compound; space group; system; theory; remark; result
Zn5MgO6; C2/m; -; r²SCAN; -; CBM effective mass 0.24 m_0
AuCaSrN; Cmcm; (110) surface plane, 10.8 Å thick; rMS-RPBEl; -; computed band gap 0.2 eV
AlYLa2O6; R-3; -; AM05; -; "computed largest energy gap near the Fermi level 4.275 eV; computed HOMO-LUMO gap 4.275 eV"
1T-PtTe2; -; Na(Pt) defect, site fraction 1/9; GGA-PBEsol; -; average DOS within approximately ±0.4 eV of the Fermi level 0.460 states/eV per atom
ZnCu2SiSSe3; Cm; Al(Zn) defect, site fraction 1/4; SevenNet-0 (machine-learned potential); -; energy of substitution -0.2 eV
ScBi2SbSe6; -; Cl substituting for Se (site 2 of 6) in a sheet, 1 in 24; r²SCAN; -; "a-axis length 4.043 Å; cell parameter along the b axis 7.140 Å; z_max − z_min of the atomic positions 6.891 Å; ⟨dNN⟩ (dopant site, 6-fold coordination) 3.122 Å; areal strain based on area per atom 0.688 %"
In5ZnPd6; C2/m; (010) surface plane, 6.8 Å thick; HISS; -; computed band gap 0.0 eV
Ca2BaAs2O8; R-3; neutral V(As) defect, simulation box of 26 atoms; HSE; -; net spin magnetic moment per cell 1 μ_B
Pt2Rh3RuIr; Cm; -; HSE12s; -; computed band gap 0.0 eV
RuTi2B2; P4/mbm; neutral Ru(Ti) defect, 30-atom simulation cell, with respect to the elemental phases; r²SCAN; -; formation enthalpy 2.4 eV
Ba2Ca2SbBiS; I4mm; (100) surface plane, 13.0 Å thick; r²SCAN; -; γ_surf 0.7 J/m2
anti-CdI2-type Ti2O; -; N(O) defect, site fraction 1/9; r²SCAN+rVV10; -; average DOS within approximately ±0.4 eV of the Fermi level 0.359 states/eV per atom
SnGa3Pd; P21/m; (010) surface plane, 3.9 Å thick; r²SCAN+SOC; -; average DOS within approximately ±0.2 eV of the Fermi level 0.332 states/eV per atom
WTaSe4; Pmma; neutral V(W) defect, 24-atom simulation cell, with respect to the elemental phases; r²SCAN+rVV10; -; formation enthalpy 3.5 eV
BiRaO2I; Cmcm; (100) surface plane, 12.3 Å thick; GGA-PBEsol; -; "mean distance to the closest neighbouring atom 2.510 Å; vertical distance between the film's topmost and bottommost nuclei 12.24 Å; shortest nearest-neighbor distance 2.085 Å"
CuNi2Co; R-3m; (11-20) surface plane, 7.4 Å thick; HSE; -; computed band gap 0.0 eV
Sc4Pt3Ga; R-3m; Si substituting for Ga, 1 in 4; BEEF-vdW; -; average DOS within approximately ±0.4 eV of the Fermi level 0.657 states/eV per atom
RhMg2Sr; R3m; -; HSE; doubtful: it includes the strain energy of another functional's geometry; ΔEf -0.3 eV/atom
ZnCd2MgS4; I-4; neutral Zn(Cd) defect (site 2 of 2), simulation box of 32 atoms; GGA-PBEsol; -; "computed largest energy gap near the Fermi level 1.742 eV; computed HOMO-LUMO gap 1.742 eV"
Ge6SnSe8; -; As substituting for Se (site 4 of 4) in a sheet, 1 in 16; r²SCAN; -; ionization potential (IP) 5.3 eV
MnCs2Br6; Fm-3m; (110) surface plane, 11.2 Å thick; PBEsol+DMFT; -; "maximum PM-phase persistent d-shell moment 3.442 μ_B; maximum instantaneous local moment of a d shell 3.640 μ_B"
AuAsSe; Pca21; -; SevenNet-l3i5 (machine-learned potential); doubtful: it includes the strain energy of another functional's geometry; ΔEf 0.0 eV/atom
β-GaS; -; Ru(Ga) defect, site fraction 1/16; MS-B86bl; doubtful: the moment doesn't fit the electron count, so bands are partly filled on this k-mesh; "net spin magnetic moment per cell 0.875 μ_B; largest atomic spin magnetic moment 0.492 μ_B"
TaGdNaKO5; P4/nmm; -; MACE-MPA-0 (machine-learned potential); -; ΔEf -2.9 eV/atom